First-principles data

We ran r²SCAN+rVV10 on Sr(OH)₂ in #44 and found that its magnetic moment is 0.00 μ_B/atom.
We ran r²SCAN+U on SrNiSi₂O₆ in #87 and found that its magnetic moment is 0.20 μ_B/atom.
We ran r2SCAN on CsK₂LiSe₄ in #68 and found that its magnetic moment is 0.00 μ_B/atom.
When LiMgIrSb in #216 is calculated with r2SCAN, the magnetic moment is 0.00 μ_B/atom.
We ran r²SCAN+rVV10 on RbCuZrS₃ in #65 and found that its magnetic moment is 0.00 μ_B/atom.
When KBa₂Te₂ in #129 is calculated with r²SCAN+rVV10, the magnetic moment is 0.00 μ_B/atom.
When ZnIn₂SnN₄ in #121 is calculated with r2SCAN, the magnetic moment is 0.00 μ_B/atom.
We ran r2SCAN on Th2H2Se in P-3m1 and found that its magnetic moment is 0.00 μ_B/atom.